DFT results

Crystal, Symmetry, Functional, Formation energy [eV per atom]
Lu2Ti2O5Se2, I4/mmm, hybrid DFT (HSE06), -2.95
Al₂CuMn, I4/mmm, DFT (r2SCAN), -0.22
BKOS, Cmc2₁, r²SCAN+rVV10, -1.77
BC₃Th₄, Pm3̄m, DFT (r2SCAN), -0.29
full-Heusler Co₂SnV, -, DFT (PBEsol), -0.10
F₂O₄TeZr, P1, DFT (r2SCAN), -2.36
Si3O4(OH)4, C2, r²SCAN+rVV10, -2.22
CuF₃Na, Pnma, DFT (r2SCAN), -2.32